Simulation summary

WC predicts that wolframite-type TaScO4 (001) (10.1 Å film) has an ionization energy of 6.69 eV. r²SCAN+rVV10 predicts that a 2D slab of monoclinic ordered Hf0.8Zr0.2Se2 [C2/m] (2 layers) has an ionization energy of 5.90 eV.